Computed values

With optB88-vdW//rev-vdW-DF2, we obtain for SiH₂I₂/Si-terminated NbSi₂(10-12) with an I precoverage of 5.2 nm⁻² (slab cell with a surface area of 1.53 nm²) (remark: the same calculation in rev-vdW-DF2 missed its lab check on clean surfaces; the surface itself rearranges; an adsorbate has partly split; an adsorbed state may be short-lived; it may split as it lands; it binds differently on the clean surface) an E_ads − E_ads(clean surface), positive if weaker of 0.67 eV.
With rev-vdW-DF2, we obtain for Al(CH₃)₃ on acac-precovered Mo(110) (2.3 acac/nm²) (1.75 nm² cell, acac: acetylacetonate) (remark: this method missed its lab check on clean surfaces; an adsorbed state may be short-lived; the layer has a lower arrangement that the search missed; the clean surface's cell may differ in width) an E_ads − E_ads(clean surface), positive if weaker of 0.75 eV.
With r2SCAN+rVV10//rev-vdW-DF2, we obtain for NH₂ adsorbate on Ru(0001) with a preadsorbed Me-amd density of 3.1 nm⁻² (1.59 nm² cell, Me-amd: N,N'-dimethylacetamidinate) (remark: the same calculation in rev-vdW-DF2 missed its lab check on clean surfaces; the clean surface's cell may differ in width) an E_ads − E_ads(clean surface), positive if weaker of 0.31 eV.
Calculations on CH₃CH₂I(ads) on Rh(111) at a preadsorbed hfac coverage of 1.3 nm⁻² (1.57 nm² cell, hfac: hexafluoroacetylacetonate) with r2SCAN+rVV10//rev-vdW-DF2 (remark: the same calculation in rev-vdW-DF2 missed its lab check on clean surfaces; the slab's lower magnetic state isn't used; the clean surface's cell may differ in width) yield an E_ads − E_ads(clean surface), positive if weaker of -0.25 eV.